Simulation summary

At the DFT-PBE level, w-BN (biaxially strained by +1.5% in the (0001) plane) shows an out-of-plane strain ε$_⊥$ for the (0001) orientation of -0.164 %.
According to PBE+D3(BJ), Bi$_2$Te$_3$ (space group #166) (biaxially strained by +1% in the (0001) plane) has an out-of-plane strain ε$_⊥$ for the (0001) orientation of -1.086 %.
According to DFT (r2SCAN), Pb$_2$Cd$_2$SnTe$_5$ (space group #160) (biaxially strained by -0.75% in the (0001) plane) has an out-of-plane strain ε$_⊥$ for the (0001) orientation of 0.731 %.
According to DFT (r2SCAN), Nb$_3$MoO$_6$ (space group #146) (biaxially strained by -0.5% in the (0001) plane) has an out-of-plane strain ε$_⊥$ for the (0001) orientation of 0.435 %.
According to PBE+D3(BJ), VWS2Te2 (space group P3m1, trigonal) (ε_biax = +4.5% in the (0001) plane) has an out-of-plane strain ε$_⊥$ for the (0001) orientation of -1.607 %.
At the DFT-PBEsol level, Ag$_2$TaNbO$_6$ (space group #146) (biaxially strained by +2.4% in the (0001) plane) shows an out-of-plane strain ε$_⊥$ for the (0001) orientation of -2.572 %.
At the DFT-PBEsol level, GaAlNAs (space group #156) (biaxially strained by +0.8% in the (0001) plane) shows an out-of-plane strain ε$_⊥$ for the (0001) orientation of -0.458 %.
At the PBE+D3(BJ) level, TaNbS$_3$Se (space group #156) (biaxially strained by -0.8% in the (0001) plane) shows an out-of-plane strain ε$_⊥$ for the (0001) orientation of 0.219 %.
According to DFT-PBEsol, InGaZnO$_4$ (space group #160) (biaxially strained by -1.2% in the (0001) plane) has an out-of-plane strain ε$_⊥$ for the (0001) orientation of 1.155 %.
At the DFT-PBEsol level, wurtzite SiGe (biaxially strained by -0.8% in the (0001) plane) shows an out-of-plane strain ε$_⊥$ for the (0001) orientation of 0.247 %.
According to DFT (r2SCAN), Ag$_3$AsS$_3$ (space group #161) (biaxially strained by -3.6% in the (0001) plane) has an out-of-plane strain ε$_⊥$ for the (0001) orientation of 6.744 %.
According to DFT-PBEsol, Ti$_3$NbN$_4$ (space group #166) (biaxially strained by +4.5% in the (0001) plane) has an out-of-plane strain ε$_⊥$ for the (0001) orientation of -3.622 %.
At the DFT-PBEsol level, MgZn$_5$S$_4$Te$_2$ (space group #156) (biaxially strained by +1.5% in the (0001) plane) shows an out-of-plane strain ε$_⊥$ for the (0001) orientation of -0.884 %.
According to DFT-PBE, rhombohedral double perovskite Ba$_2$BiTaO$_6$ (biaxially strained by -1% in the (0001) plane) has an out-of-plane strain ε$_⊥$ for the (0001) orientation of 1.038 %.
At the DFT-PBEsol level, CeC$_3$O$_6$H$_3$ (space group #160) (biaxially strained by +1% in the (0001) plane) shows an out-of-plane strain ε$_⊥$ for the (0001) orientation of -0.867 %.
At the DFT (LDA) level, InGaAsSb (space group #160) (biaxially strained by +1.5% in the (0001) plane) shows an out-of-plane strain ε$_⊥$ for the (0001) orientation of -0.918 %.
At the rev-vdW-DF2 level, GeSb$_2$SeTe$_3$ (space group #160) (biaxially strained by -1.6% in the (0001) plane) shows an out-of-plane strain ε$_⊥$ for the (0001) orientation of 1.857 %.
According to DFT-PBE, YScInN$_3$ (space group #164) (biaxially strained by +3% in the (0001) plane) has an out-of-plane strain ε$_⊥$ for the (0001) orientation of -1.475 %.
At the DFT-PBE level, Ni7Al2Ga2 (space group P-6m2) (-1% biaxial strain in the (0001) plane) shows an out-of-plane strain ε$_⊥$ for the (0001) orientation of 0.503 %.
According to DFT-PBE, SnSi$_5$C$_6$ (space group #156) (biaxially strained by -2.4% in the (0001) plane) has an out-of-plane strain ε$_⊥$ for the (0001) orientation of 0.568 %.
According to DFT-PBEsol, Cs$_2$TiF$_6$ (space group #164) (biaxially strained by +0.75% in the (0001) plane) has an out-of-plane strain ε$_⊥$ for the (0001) orientation of -0.692 %.
At the DFT-PBEsol level, NaAgClBr (space group R3m) (-1.5% biaxial strain in the (0001) plane) shows an out-of-plane strain ε$_⊥$ for the (0001) orientation of 1.963 %.
According to DFT-PBEsol, LiAg$_3$ (space group #194) (biaxially strained by +2% in the (0001) plane) has an out-of-plane strain ε$_⊥$ for the (0001) orientation of -1.907 %.
According to DFT-PBE, Mg2Cd2Zn3O7 (space group R3m) (+2.4% biaxial strain in the (0001) plane) has an out-of-plane strain ε$_⊥$ for the (0001) orientation of -1.725 %.
According to DFT-PBEsol, IrCo (space group R-3m) (-1% biaxial strain in the (0001) plane) has an out-of-plane strain ε$_⊥$ for the (0001) orientation of 0.493 %.
According to PBE+D3(BJ), IrPtO$_4$ (space group #164) (biaxially strained by +1.6% in the (0001) plane) has an out-of-plane strain ε$_⊥$ for the (0001) orientation of -1.841 %.
At the DFT-PBEsol level, InGa$_4$As$_2$Sb$_3$ (space group #160) (biaxially strained by +1% in the (0001) plane) shows an out-of-plane strain ε$_⊥$ for the (0001) orientation of -0.497 %.
At the DFT-PBE level, LiPF6 (space group R-3) (+3% biaxial strain in the (0001) plane) shows an out-of-plane strain ε$_⊥$ for the (0001) orientation of -1.329 %.
According to rev-vdW-DF2, Pb$_2$Bi$_2$Se$_5$ (space group #164) (biaxially strained by +1% in the (0001) plane) has an out-of-plane strain ε$_⊥$ for the (0001) orientation of -1.115 %.
According to DFT-PBE, LaHg$_2$ (space group #191) (biaxially strained by -1% in the (0001) plane) has an out-of-plane strain ε$_⊥$ for the (0001) orientation of 1.242 %.
At the DFT-PBEsol level, LaFeNi4 (space group P-6m2) (+0.75% biaxial strain in the (0001) plane) shows an out-of-plane strain ε$_⊥$ for the (0001) orientation of -0.560 %.
At the DFT-PBEsol level, ilmenite-type CoMnO$_3$ (biaxially strained by -0.8% in the (0001) plane) (remark: not the ground state) shows an out-of-plane strain ε$_⊥$ for the (0001) orientation of 0.794 %.